Computed values

Crystal, Method, Remark, Pressure [GPa]
"glassy Si₀.₅₈₁N₀.₄₁₉:H (26 at.% H, mass density 1.986 g cm⁻³)", r²SCAN+rVV10, a learned potential made the glass, -2.1